DFT results

We ran HSE06 hybrid DFT on K₃CaHAs₂O₈ [No. 12] and found that its calculated band gap is 6.0 eV.

When BaNiPuO₆ [No. 14] is calculated with HSE06 hybrid DFT, the calculated band gap is 2.2 eV.

When MgMn₄Pd₅ [No. 47] is calculated with r2SCAN meta-GGA, the calculated band gap is 0.0 eV.

We ran r2SCAN meta-GGA on CaPdSn₂ [No. 11] and found that its calculated band gap is 0.0 eV.

We ran HSE06 hybrid DFT on Ca₂BN₂Br [No. 166] and found that its calculated band gap is 4.2 eV.

When BaBiO₃ [No. 148] is calculated with HSE06 hybrid DFT, the calculated band gap is 0.0 eV.

When NiPd2Sn4 [C2/m] is calculated with r2SCAN meta-GGA, the calculated band gap is 0.0 eV.

We ran HSE06 hybrid DFT on KRhSnO₄ [No. 74] and found that its calculated band gap is 3.1 eV.